Calculated properties

We ran the study of a defect (r2SCAN, against HSE06's band edges) on an interstitial H atom (H<sub>i</sub>) in Be<sub>12</sub>GeSi<sub>8</sub>B<sub>3</sub>C<sub>9</sub>N<sub>3</sub> (#157) and found that its formation energy of the defect with the Fermi level at mid-gap, under growth conditions that favour it is 2.01 eV.
We ran the study of a defect (r2SCAN+rVV10, against HSE06's band edges) on an interstitial H atom (H<sub>i</sub>) in Ga<sub>3</sub>Be<sub>2</sub>Hg<sub>2</sub>Cu<sub>3</sub>Te<sub>10</sub> (#5) and found that its formation energy of the defect with the Fermi level at mid-gap, under growth conditions that favour it is 1.73 eV.
We ran the study of a defect (r2SCAN+rVV10, against HSE06's band edges) on N-site C (C<sub>N</sub>) in ordered Hf<sub>0.5</sub>Zr<sub>0.5</sub>NI<sub>0.5</sub>Br<sub>0.5</sub> (#11) and found that its formation energy of the defect with the Fermi level at mid-gap, under growth conditions that favour it is 1.76 eV.
When an interstitial H atom (H<sub>i</sub>) in AlMg<sub>2</sub>CuTe<sub>4</sub> (#121) is calculated with the study of a defect (r2SCAN+rVV10, against HSE06's band edges), the formation energy of the defect with the Fermi level at mid-gap, under growth conditions that favour it is 1.54 eV.
When Ge-site P (P<sub>Ge</sub>) in Zn<sub>4</sub>Ba<sub>4</sub>Ge<sub>19</sub> (#161) is calculated with the study of a defect (r2SCAN, against HSE06's band edges), the formation energy of the defect with the Fermi level at mid-gap, under growth conditions that favour it is -0.35 eV.
When an interstitial H atom (H<sub>i</sub>) in Zn<sub>4</sub>GeTe<sub>5</sub> (#156) is calculated with the study of a defect (r2SCAN+rVV10, against HSE06's band edges), the formation energy of the defect with the Fermi level at mid-gap, under growth conditions that favour it is 1.59 eV.
When an interstitial H atom (H<sub>i</sub>) in TiSi<sub>5</sub>O<sub>12</sub> (#5) is calculated with the study of a defect (r2SCAN, against HSE06's band edges), the formation energy of the defect with the Fermi level at mid-gap, under growth conditions that favour it is 0.75 eV.
When I-site Te (Te<sub>I</sub>) in ZnCsI<sub>3</sub> (#36) is calculated with the study of a defect (r2SCAN+rVV10, against HSE06's band edges), the formation energy of the defect with the Fermi level at mid-gap, under growth conditions that favour it is 1.11 eV.